Simulation summary

BaLaFe2O5 [P4/mmm] | r²SCAN | misfit strain for the best symmetry-preserving match to Fe(001) 2.1 % | MCIA on the iron (001) substrate for mismatch up to 2% 140 Å² | epitaxial strain on Fe(001) (best simple symmetry-preserving lattice match) 2.1 % | misfit strain for the best simple lattice match to Fe(001) 2.1 %
KMn4Ru2Te2 [I4/mmm] | r²SCAN | misfit strain for the best symmetry-preserving match to Fe(001) 0.9 % | MCIA on the iron (001) substrate for mismatch up to 2% 16 Å² | misfit strain for the best simple lattice match to Fe(001) 0.9 %